Computed values

According to SCAN+rVV10, N on the O site (N_O) (2-fold site) in triclinic Ag₃AsO₄ (P-1, #2) (1 out of 16) has a largest on-site spin moment of 0.214 Bohr magnetons.
At the DFT-PBEsol level, cubic PdIn₁₅Sb₁₆ (I-43m, #217) (remark: doubtful) shows a largest on-site spin moment of 0.010 Bohr magnetons.